Simulation summary

We ran HSE06 hybrid DFT on Sc_Hf point defect close to the interface of amorphous HfO2 on amorphous InGaZn4O7 (0.7 Å into the amorphous HfO2 from interface 1, at a site bonded to 5 O) (remark: one site in one model) and found that its spin-only total magnetic moment of the supercell, charge state +1 is 0.00 μB, its shortest bond length of the Sc atom, to O, charge state +1 is 1.954 Å and its net atomic charge on the Sc atom from IAO population analysis, charge state +1 is 1.33 e.
When a Si vacancy near the interface of nitrided SiO2 on Si(110) (2.7 Å into the Si from interface 1, at a site bonded to 4 Si) is calculated with HSE06 hybrid DFT (remark: one site in one model; its rebonding leaves an atom further out short of a bond), the spin-only total magnetic moment of the supercell, charge state +2 is 0.00 μB and the minimum Si–Si distance across the vacancy (q = +2) is 2.37 Å.
When V_C near the SiO2/4H-SiC(1-100) interface (2.0 Å into the 4H-SiC from interface 1, at a site bonded to 4 Si) is calculated with HSE06 hybrid DFT (remark: one site in one model), the spin-only total magnetic moment of the supercell, charge state -1 is 1 μB, the minimum Si–Si distance across the vacancy (q = -1) is 2.44 Å and the maximum Hirshfeld spin moment on a single atom (Si), charge state -1 is 0.23 μB.
We ran HSE06 hybrid DFT on Zn_Al point defect close to the interface of amorphous Al2O3 on amorphous InGaZnO4 (0.0 Å into the amorphous InGaZnO4 from interface 1, at a site bonded to 5 O) (remark: one site in one model) and found that its spin-only total magnetic moment of the supercell, charge state 0 is 1 μB, its shortest bond length of the Zn atom, to O, charge state 0 is 1.864 Å, its net atomic charge on the Zn atom from IAO population analysis, charge state 0 is 1.58 e and its maximum Hirshfeld spin moment on a single atom (O), charge state 0 is 0.69 μB.
When Ga on As's site near the interface of Al2O3 on As-terminated GaAs(001) (6.5 Å into the GaAs from interface 2, the lower As-terminated (001) face of GaAs against Al2O3, at a site bonded to 4 Ga) is calculated with HSE06 hybrid DFT (remark: one site in one model), the spin-only total magnetic moment of the supercell, charge state -2 is 0.00 μB, the distance from the Ga atom to its nearest bonded neighbour, Ga, charge state -2 is 2.374 Å and the net atomic charge on the Ga atom from IAO population analysis, charge state -2 is -0.39 e.
When a single Y impurity in hydrogenated a-SiC with 42% H (charge 0, mean over cells' lowest sites) is calculated with r2SCAN meta-GGA (remark: the glass is a bond-switching model; charge or spin leaves the guest in some cells), the net spin moment is 1 μB.
When a Si dangling bond (backed by three O) with added SH near the interface of SiO2 on Si0.75Ge0.25(001) strained to Si (3.6 Å into the amorphous SiO2 from interface 2) is calculated with HSE06 hybrid DFT (remark: one site in one model; its depth differs with its charge), the spin-only total magnetic moment of the supercell, charge state 0 is 0.00 μB.
When O vacancy close to the Si(001)/Al2O3 interface (0.5 Å into the amorphous Al2O3 from interface 2, the lower (001) face of Si against Al2O3, at a site bonded to 1 Al + 1 Si) is calculated with HSE06 hybrid DFT (remark: one site in one model), the spin-only total magnetic moment of the supercell, charge state +2 is 0.00 μB and the d_min(Si-Al) across the vacancy, q = +2 is 5.03 Å.
When interstitial H near the Ge(110)/GeO2 interface (2.4 Å into the Ge from interface 2, bonded to 2 Ge at charge +1, bonded to 1 Ge at charge -1) is calculated with HSE06 hybrid DFT (remark: one site in one model), the spin-only total magnetic moment of the supercell, charge state -1 is 0.00 μB, the shortest bond length of the H atom, to Ge, charge state -1 is 1.646 Å and the net atomic charge on the H atom from IAO population analysis, charge state -1 is -0.17 e.
When a single P atom on free-standing single-layer 1H-WS2 with a monovacancy in the upper S plane (where it lands from above) is calculated with RPBE-D3(0) on r2SCAN+rVV10 geometries, the total magnetic moment is 1 μB.
When an extra Rh atom in amorphous SiOₓ with x = 1.75 (charge 0, mean over cells' lowest sites) is calculated with r2SCAN meta-GGA (remark: the glass is a bond-switching model), the net spin moment is 1 μB.
When Ga on Si's site near the interface of Si3N4 on the polar faces of GaN (0.8 Å into the amorphous Si3N4 from interface 2, the N face, (000-1), of GaN against Si3N4, at a site bonded to 4 N) is calculated with HSE06 hybrid DFT (remark: one site in one model), the spin-only total magnetic moment of the supercell, charge state 0 is 1 μB, the shortest bond length of the Ga atom, to N, charge state 0 is 1.814 Å, the net atomic charge on the Ga atom from IAO population analysis, charge state 0 is 0.84 e and the maximum Hirshfeld spin moment on a single atom (N), charge state 0 is 0.69 μB.
We ran HSE06 hybrid DFT on Te on Si's site near the interface of pseudomorphic Si0.75Ge0.25 on Si(001) (2.1 Å into the Si0.75Ge0.25 from interface 1, at a site bonded to 4 Si) (remark: one site in one model) and found that its spin-only total magnetic moment of the supercell, charge state 0 is 0.00 μB, its shortest bond length of the Te atom, to Si, charge state 0 is 2.644 Å and its net atomic charge on the Te atom from IAO population analysis, charge state 0 is 0.27 e.
When an O vacancy with 2 N in place of 2 O beside it near the interface of amorphous HfO2 on monolayer WS2 (1.1 Å into the amorphous HfO2 from interface 1) is calculated with HSE06+D3(BJ) (remark: one site in one model), the spin-only total magnetic moment of the supercell, charge state 0 is 0.00 μB.
When one H2 molecule on free-standing pristine monolayer 1H-WS2 (at the transition state for passing through) is calculated with rev-vdW-DF2 on r2SCAN+rVV10 geometries (remark: the gas bonds to the opening on its way, and may stay there; the molecule splits and forms again on the way), the total magnetic moment is 2 μB.
We ran HSE06 hybrid DFT on a near-interface V_Ga at the Al2O3/In0.5Ga0.5As(001) interface, As-terminated (8.3 Å into the In0.5Ga0.5As from interface 1, the upper As-terminated (001) face of In0.5Ga0.5As against Al2O3, at a site bonded to 4 As) (remark: one site in one model; the defect moves or rebonds away from this site) and found that its spin-only total magnetic moment of the supercell, charge state 0 is 1 μB, its minimum As–As distance across the vacancy (q = 0) is 2.48 Å and its maximum Hirshfeld spin moment on a single atom (Ga), charge state 0 is 0.35 μB.
We ran HSE06 hybrid DFT on N on O's site with added H near the interface of amorphous Al2O3 on amorphous InGa3Zn2O8 (2.5 Å into the amorphous InGa3Zn2O8 from interface 1) (remark: one site in one model) and found that its spin-only total magnetic moment of the supercell, charge state 0 is 0.00 μB.
When an O vacancy near the interface of SiO2 on the polar faces of Al0.25Ga0.75N (1.8 Å into the amorphous SiO2 from interface 2, the N face, (000-1), of Al0.25Ga0.75N against SiO2, at a site bonded to 1 Ga + 1 Si) is calculated with HSE06 hybrid DFT (remark: one site in one model; the defect moves or rebonds away from this site), the spin-only total magnetic moment of the supercell, charge state +2 is 0.00 μB and the d_min(Si-Ga) across the vacancy, q = +2 is 3.05 Å.
We ran HSE06 hybrid DFT on O vacancy with added S near the amorphous HfO2/amorphous In3GaZn2O8 interface (0.1 Å into the amorphous HfO2 from interface 1) (remark: one site in one model; the defect moves or rebonds away from this site) and found that its spin-only total magnetic moment of the supercell, charge state +5 is 1 μB, its shortest bond length of the S atom, to O, charge state +5 is 1.477 Å, its net atomic charge on the S atom from IAO population analysis, charge state +5 is 1.29 e and its maximum Hirshfeld spin moment on a single atom (S), charge state +5 is 0.41 μB.
When one Br atom on free-standing graphene with a divacancy whose 4 rim atoms are replaced by N (at the transition state for passing through) is calculated with HSE06-D3(BJ) on r2SCAN+rVV10 geometries (remark: the spin state depends on the k-mesh), the total magnetic moment is 1 μB.
We ran HSE06 hybrid DFT on indium atom replacing selenium in a free-standing 1T-PtSe2 monolayer (remark: such sites, shapes and spins missed their lab check) and found that its net spin magnetic moment (q = +1) is 0.0 μB, its shortest In–Pt bond length, charge state +1 is 3.30 Å, its atomic charge of In by Bader partitioning, total charge +1 is 0.61 e, its net spin magnetic moment (q = 0) is 3 μB, its shortest In–Pt bond length, charge state 0 is 2.79 Å and its atomic charge of In by Bader partitioning, total charge 0 is 0.70 e.
When (V_S + F) near the interface of monolayer MoS2 with an overlying amorphous SiO2 film (1.5 Å into the monolayer MoS2 from interface 1) is calculated with HSE06+D3(BJ) (remark: one site in one model), the spin-only total magnetic moment of the supercell, charge state +1 is 0.00 μB, the shortest bond length of the F atom, to Mo, charge state +1 is 2.194 Å and the net atomic charge on the F atom from IAO population analysis, charge state +1 is -0.49 e.
We ran HSE06 hybrid DFT on interstitial H near the orthorhombic Hf0.5Zr0.5O2(100)/amorphous Al2O3 interface (6.5 Å into the orthorhombic Hf0.5Zr0.5O2 from interface 1, bonded to 1 O at charge +1, bonded to 1 Hf + 1 Zr at charge -1) (remark: one site in one model; its depth differs with its charge) and found that its spin-only total magnetic moment of the supercell, charge state -1 is 0.00 μB, its shortest bond length of the H atom, to Hf, charge state -1 is 1.929 Å and its net atomic charge on the H atom from IAO population analysis, charge state -1 is -0.23 e.
When N vacancy close to the Al0.25Ga0.75N(0001)/Al2O3 interface (6.1 Å into the Al0.25Ga0.75N from interface 2, the N face, (000-1), of Al0.25Ga0.75N against Al2O3, at a site bonded to 4 Ga) is calculated with HSE06 hybrid DFT (remark: one site in one model), the spin-only total magnetic moment of the supercell, charge state -1 is 0.00 μB and the minimum Ga–Ga distance across the vacancy (q = -1) is 2.64 Å.
We ran HSE06 hybrid DFT on a V_O–2H cluster near the Al2O3/4H-SiC(0001) heterointerface (0.8 Å into the amorphous Al2O3 from interface 1, the Si face, (0001), of 4H-SiC against Al2O3) (remark: one site in one model; the passivant doesn't stay bonded at the defect) and found that its spin-only total magnetic moment of the supercell, charge state +4 is 0.00 μB.
When interstitial O near the interface of Hf0.5Zr0.5O2/SiO2 on Si(001) (1.5 Å into the amorphous SiO2 from interface 2, the first interface of SiO2 with Hf0.5Zr0.5O2, bonded to 1 O + 1 Si at charge 0, bonded to 2 Si at charge -2) is calculated with HSE06 hybrid DFT (remark: one site in one model; the defect moves or rebonds away from this site; its depth differs with its charge), the spin-only total magnetic moment of the supercell, charge state -1 is 1 μB, the shortest bond length of the O atom, to Si, charge state -1 is 1.667 Å, the net atomic charge on the O atom from IAO population analysis, charge state -1 is -0.69 e and the maximum Hirshfeld spin moment on a single atom (O), charge state -1 is 0.55 μB.
We ran HSE06 hybrid DFT on near-interfacial O_i defect in an a-HfO2/a-InGa3Zn2O8 stack (2.5 Å into the amorphous HfO2 from interface 1, bonded to 2 Hf + 1 O at charge +2, bonded to 3 Hf + 1 Zn at charge -2) (remark: one site in one model; its depth differs with its charge) and found that its spin-only total magnetic moment of the supercell, charge state +2 is 0.00 μB, its distance from the O atom to its nearest bonded neighbour, O, charge state +2 is 1.459 Å and its net atomic charge on the O atom from IAO population analysis, charge state +2 is -0.45 e.
When interstitial O near the interface of SiO2 on Si3N4 (1.5 Å into the amorphous Si3N4 from interface 2, bonded to 3 Si at charge +2, bonded to 2 Si at charge -2) is calculated with HSE06 hybrid DFT (remark: one site in one model; the defect moves or rebonds away from this site), the spin-only total magnetic moment of the supercell, charge state +2 is 0.00 μB, the shortest bond length of the O atom, to Si, charge state +2 is 1.723 Å and the net atomic charge on the O atom from IAO population analysis, charge state +2 is -0.81 e.
We ran HSE06 hybrid DFT on near-interface N_O plus H in an a-SiO2/a-InGaZnO4 stack (1.1 Å into the amorphous InGaZnO4 from interface 2) (remark: one site in one model; the passivant doesn't stay bonded at the defect; its depth differs with its charge) and found that its spin-only total magnetic moment of the supercell, charge state +5 is 1 μB and its maximum Hirshfeld spin moment on a single atom (N), charge state +5 is 0.46 μB.
When an O vacancy with added NH near the interface of orthorhombic Hf0.5Zr0.5O2(100) on amorphous SiO2 (0.3 Å into the orthorhombic Hf0.5Zr0.5O2 from interface 1) is calculated with HSE06 hybrid DFT (remark: one site in one model), the spin-only total magnetic moment of the supercell, charge state +1 is 1 μB and the maximum Hirshfeld spin moment on a single atom (O), charge state +1 is 0.53 μB.
When the Ga vacancy-3H complex in the near-interface region of Al2O3 on GaN(0001) (0.8 Å into the GaN from interface 1, the Ga face, (0001), of GaN against Al2O3) is calculated with HSE06 hybrid DFT (remark: one site in one model), the spin-only total magnetic moment of the supercell, charge state +1 is 1 μB and the maximum Hirshfeld spin moment on a single atom (N), charge state +1 is 0.75 μB.
We ran HSE06 hybrid DFT on an adatom of Zr on free-standing monolayer 2H-MoTe2 (remark: the same atoms are lower as another defect; may be a broken-symmetry spin state; such sites, shapes and spins missed their lab check) and found that its net spin magnetic moment (q = 0) is 2 μB.